Calculated properties

Task: estimate the harmonic transition-state theory on RPBE//rev-vdW-DF2 result for the reaction Ru(dmpd)2* → Ru(CH3C(CH)CHC(CH2)CH3)(dmpd)* + H* on Ru(0001) (dmpd: 2,4-dimethylpentadienyl) (remark: the barrier may be too low, as DFT didn't follow the whole path; no saddle, as the path falls straight to the products; the reactant is unbound in this method, so this means little).
Answer: log10 of the forward rate constant in s⁻¹ (200 °C) 8.4, log10 of the forward rate constant in s⁻¹ (300 °C) 9.2 and log10 of the forward rate constant in s⁻¹ (400 °C) 9.7

Q: What does harmonic transition-state theory on optB88-vdW//rev-vdW-DF2 give for the reaction Al(acac)(CH3)2* → Al(acac)(CH3)* + CH3* on Mo(321) (acac: acetylacetonate) (remark: the same calculation in rev-vdW-DF2 missed its lab check on barriers; a stray imaginary mode, so a lower structure may lie near; the barrier may be far too high, as the path may not begin at the reactant's lowest pose; no saddle was found on the path)?
A: The log10 of the forward rate constant in s⁻¹ (200 °C) is 5.0, the log10 of the forward rate constant in s⁻¹ (300 °C) is 6.4, the log10 of the forward rate constant in s⁻¹ (400 °C) is 7.5, the log10 of the backward rate constant in s⁻¹ (300 °C, per site at unit coverages) is 2.0 and the log10 of the reaction probability per collision from the gas (300 °C) is 0.0.